DFT results

substitutional N on an O site with added H near the amorphous HfO2/amorphous InGaZn4O7 interface (distance from interface 1 into the amorphous InGaZn4O7: 2.7 Å) was studied in TASK (remark: one site in one model; shallow levels aren't counted; the passivant doesn't stay bonded at the defect; includes a wider rearrangement of the stack), where its stable charge state q at EF = EV (amorphous InGaZn4O7) equals 4 e and its q(EF = E_CBM), a-InGaZn4O7 equals 0.00 e.
Within HISS, defect complex of an oxygen vacancy and an added nitrogen atom near the a-Al2O3/a-InGaZn4O7 heterointerface (distance from interface 1 into the amorphous InGaZn4O7: 2.2 Å) (remark: one site in one model; shallow levels aren't counted; the passivant doesn't stay bonded at the defect; includes a wider rearrangement of the stack) is found to have a stable charge state q at EF = EV (amorphous InGaZn4O7) of 4 e and a q(EF = E_CBM), a-InGaZn4O7 of -1 e.